First-principles data

At the rev-vdW-DF2 level, a cluster of 5 Cu atoms on Si(100)-(2×1) whose dimers each bear one OH group and one H atom, with the OH groups confined to one side of the row (unreacted adsorbed state) (remark: the same calculation in r2SCAN+rVV10 missed its lab check; an atom lies within the surface; rests on an intact structure that is metastable against reacting with the surface; the flat form isn't level) shows an energy of the heaped or upright form less the flat-lying form of -0.30 eV.

According to r2SCAN+rVV10, a 2-atom Mo cluster on TiN(111) terminated by a complete NH layer at the positions of the next N layer (unreacted adsorbed state) (remark: this method missed its lab check; rests on an intact structure that is metastable against reacting with the surface; an idealized termination) has an energy of the heaped or upright form less the flat-lying form of 0.48 eV.

At the rev-vdW-DF2 level, a supported Pd cluster of 3 atoms on α-SiO2(101) (cristobalite) with 4.9 single SiOH/nm² (unreacted adsorbed state) (remark: the same calculation in r2SCAN+rVV10 missed its lab check; rests on an intact structure that is metastable against reacting with the surface; the flat form isn't level) shows an energy of the heaped or upright form less the flat-lying form of -0.12 eV.